DFT results

Task: estimate the HSE06 result for a normal Si-Si bond in the near-interface region of SiO₂ on (001)-oriented Si (model 3) (1.6 Å into the Si from interface 1, total charge 0, reaction: Si-Si + H2 → Si-H + H-Si) (remark: one path at one site in one model; not checked against measurements).
Answer: transition-state energy relative to the isolated neutral site and gas-phase H₂ 2.51 eV and E_FS relative to neutral site + H₂(g) 0.81 eV

Q: What does HSE06 give for a regular Si-O bond near the interface of SiO2 on Si0.75Ge0.25(001) strained to Si (0.6 Å into the Si0.75Ge0.25 from interface 1, total charge 0, reaction: Si-O + H2 → Si-H + H-O) (remark: one path at one site in one model; not checked against measurements)?
A: The transition-state energy relative to the isolated neutral site and gas-phase H₂ is 2.57 eV and the E_FS relative to neutral site + H₂(g) is 1.90 eV.